At the r2SCAN level, Ba1 Ga1 Sn1 [P-6m2] shows a DOS at the Fermi level of 0.44 per eV per atom.
At the r2SCAN level, Sc6CuAg5 [Immm] shows a DOS at the Fermi level of 0.68 per eV per atom.
At the r2SCAN level, Cu8 Ga1 Mg3 [R3m] shows a DOS at the Fermi level of 0.42 per eV per atom.
According to r2SCAN, Ge2 Hf1 Rh1 [Pbam] has a DOS at the Fermi level of 0.53 per eV per atom.
At the r2SCAN level, Eu1 Hf1 Rh2 [P4/mmm] shows a DOS at the Fermi level of 0.56 per eV per atom.
At the r²SCAN+rVV10 level, As1 Sb2 Y3 [I4/mmm] shows a DOS at the Fermi level of 0.11 per eV per atom.
At the r2SCAN level, Ca8 In2 Si1 [Immm] shows a DOS at the Fermi level of 0.31 per eV per atom.
According to r²SCAN+rVV10, Ni1 Ta1 Te2 [Pmna] has a DOS at the Fermi level of 0.41 per eV per atom.
According to r2SCAN, As3 Fe4 Ge1 [Pm] has a DOS at the Fermi level of 0.49 per eV per atom.
At the r2SCAN level, Zr3Pd4In2 [P-3m1] shows a DOS at the Fermi level of 0.48 per eV per atom.
According to r2SCAN, ordered Mg0.5Zn0.5Cu2In [P4/mmm] has a DOS at the Fermi level of 0.19 per eV per atom.
According to r2SCAN, Ti4Nb2Ge3N3 [C2/c] has a DOS at the Fermi level of 0.48 per eV per atom.
At the r²SCAN+rVV10 level, Ba6 I14 Li3 [P3] shows a DOS at the Fermi level of 0.22 per eV per atom.
According to r2SCAN, rock-salt HoAs has a DOS at the Fermi level of 0.082 per eV per atom.
At the r2SCAN level, Al3 C3 Mn4 Zr2 [C2/c] shows a DOS at the Fermi level of 0.35 per eV per atom.
At the r2SCAN level, Mg2 Pt3 Sr1 [P6/mmm] shows a DOS at the Fermi level of 0.41 per eV per atom.